Formula & Symmetry & Theory & Magnetocrystalline anisotropy K [MJ/m³] & Anisotropy energy E$_{ani}$ [meV per magnetic atom] \\
\hline
Cs2NaCrBr6 & P-3m1 & r²SCAN + SOC & 0.0052 & 0.010 \\